A neutral N vacancy in Ba2RuN2 in I4/mmm (25-atom cell) was studied in DFT-HSE06, where its calculated highest occupied to lowest unoccupied eigenvalue gap equals 0.101 eV, its total magnetization of the cell equals 3 μB and its largest local magnetic moment (spin contribution) equals 0.985 μB. Pt replacing Ga in SC16 GaAs (substitution level 1/32) was studied in SCAN+rVV10, where its calculated highest occupied to lowest unoccupied eigenvalue gap equals 0.000 eV. Within DFT-r2SCAN, a neutral As vacancy (site 6 of 6) in In3Ga4PAs6 in R3m (42-atom cell) (remark: doubtful: the moment doesn't fit the electron count, so bands are partly filled on this k-mesh) is found to have a calculated highest occupied to lowest unoccupied eigenvalue gap of 0.000 eV. The neutral Hf self-interstitial in HfPt2O6 in P-31m, no. 162 (27-atom host supercell) was studied in DFT-HSE06, where its calculated highest occupied to lowest unoccupied eigenvalue gap equals 0.937 eV.